formula  case  functional  remark  reactant adsorption energy (negative if bound) [eV]  product energy relative to the separated reactants [eV]
Si₀.₅Ge₀.₅(100) fully covered by OH–Si–Ge–H dimers, with the adsorbates on alternating sides of the row  etch step (*Ge)(*GeH)(*Si)Si(OH) + HF(g) → (*GeH)(*Si)SiF(OH) + *GeH (HF breaking the Si-Ge back bond), Si site with initial bond lengths Si–O 1.66 Å, Si–Si 2.36 Å, Si–Ge 2.39 and 2.47 Å, cleavage of the 2.39 Å bond, 1.22 nm² surface cell  r2SCAN+rVV10  not checked against measurements; one random arrangement of the alloy  -0.72  -0.79